DFT results

With r2SCAN+rVV10, we obtain for VMoNF5 (P4cc) a formation energy from the elements of -2.49 eV per atom.
Calculations on EuBiO<sub>4</sub> (C2/c, #15) with r2SCAN+rVV10 yield a theoretical band-gap energy of 0.56 eV.
Calculations on BaSrP2Se6 (P21, No. 4) with HSEsol yield a formation energy from the elements of -1.15 eV per atom.
Calculations on Mn<sub>2</sub>VTe<sub>3</sub> (R3m, #160) with PBE yield a formation energy from the elements of -0.12 eV per atom.
With r2SCAN+U, we obtain for MnVO3F3 (R3) a crystal density of 3.98 g/cm3 and an E<sub>hull</sub> (compound itself excluded from the hull) of 34 meV atom⁻¹.
Calculations on Mg2Cd2SeS3 (R-3m) with HSE06 yield a theoretical smallest direct band-gap energy E<sub>g</sub>,dir of 1.93 eV.
Calculations on Lu<sub>2</sub>ZnTiO<sub>6</sub> (R3, #146) with r2SCAN yield a formation energy from the elements of -3.18 eV per atom.
Calculations on ScRh<sub>4</sub>Si<sub>2</sub> (P4<sub>2</sub>/mnm, #136) with PBE yield a volume of 15.1 A^3/atom.
Calculations on Pa<sub>3</sub>U (I4/mmm, #139) with PBE yield a theoretical band-gap energy of 0.00 eV.
Calculations on Cs<sub>6</sub>SrS<sub>4</sub> (P6<sub>3</sub>mc, #186) with r2SCAN yield a volume of 41.8 A^3/atom.
Calculations on Ca<sub>2</sub>MgSe<sub>3</sub> (I4/mmm, #139) with HSEsol yield a theoretical band-gap energy of 2.93 eV.
With r2SCAN, we obtain for Ba<sub>2</sub>NiSnO<sub>6</sub> (Fm-3m, #225) a largest atomic magnetic moment of 2.00 Bohr magnetons and a magnetization of 0.34 T.
With r2SCAN+rVV10, we obtain for LiZnI<sub>3</sub> (C222<sub>1</sub>, #20) a formation energy from the elements of -0.94 eV per atom.
With r2SCAN+U, we obtain for Bi<sub>2</sub>Ni<sub>6</sub>O<sub>11</sub> (P-1, #2) a formation energy from the elements of -1.09 eV per atom.
With HSE06, we obtain for BaPaNbO<sub>6</sub> (P-6c2, #188) a theoretical smallest direct band-gap energy E<sub>g</sub>,dir of 4.98 eV.
Calculations on NdMnReO<sub>6</sub> (Pna2<sub>1</sub>, #33) with r2SCAN+U (remark: 4f moments left out) yield a magnetization M of 0.00 μ_B/atom.